{"compound": "KNaHgF6", "space_group": "P312", "method": "PBEsol", "energy of formation [eV/atom]": -1.75}
{"compound": "In2SiS", "space_group": "R-3m", "method": "r2SCAN+SOC", "energy of formation [eV/atom]": -0.10}